Computed values

uncovered (111) face of iridium, band of the antisymmetric N-C stretch of CH3 bonded to N (mixed with the rock of CH3 bonded to N; the higher in wavenumber of 2 such; one mode per cell) at the reacting site before the step SiMe3* → SiMe2* + Me* (earlier: SiMe3(NMe2) dissociates at its bond to NMe2), lateral cell size 1.0 nm²
functional: rev-vdW-DF2
remark: not checked against measurements
infrared intensity per cell for polarization perpendicular to the surface: 0.0 km/mol

orthorhombic Hf0.5Zr0.5O2(100) film on an amorphous SiO2 substrate, O atom (bonded to 2 Zr at 2.11 to 2.41 Å and 2 Hf at 2.16 to 2.27 Å; 2.2 Å from the defect's centre; 5.1 Å into the orthorhombic Hf0.5Zr0.5O2 from the interface) at an O vacancy (charge +2; 5.9 Å into the orthorhombic Hf0.5Zr0.5O2 from the interface) in a stack
functional: r2SCAN ΔSCF on HSE06 geometries
remark: atoms' shifts narrowly missed their lab check; one small model of the interface; the alloy is an ordered stand-in
ΔBE O 1s vs. the mean reference line in pristine orthorhombic Hf0.5Zr0.5O2: 0.77 eV

silicon carbide (SiC) in F-43m, Sc_Si substitutional defect at a 30° Shockley partial with C core, Burgers vector 1/6⟨112⟩, line along ⟨110⟩, glide plane (111), core structure: glide set, with its core atoms paired along the line, one defect per 12.3 Å of line
functional: HSE06 on r2SCAN geometries
remark: not checked against measurements
most stable charge state at the dislocation core with the Fermi level at mid-gap: -1 e
lowest-formation-energy charge state in the bulk crystal, EF at midgap: -1 e
charge transition level ε(0/-1) at the dislocation core, relative to the bulk VBM: 1.10 eV
charge transition level ε(0/-1) in the bulk, relative to the VBM: 0.57 eV

LaF3(0001) facet, ligand transfer F* + SiFCl3 → Cl* + SiF2Cl2, which hands Cl to a top La atom (originally bonded to 9 F), lateral cell area of 1.33 nm²
functional: rev-vdW-DF2//r2SCAN+rVV10
remark: r2SCAN+rVV10 missed its lab check on barriers; a lower path may exist; other bonds change too
activation barrier relative to the adsorbed state: 0.39 eV
ETS − E_separated reactants: -0.15 eV
reverse reaction barrier with the products still adsorbed: 0.77 eV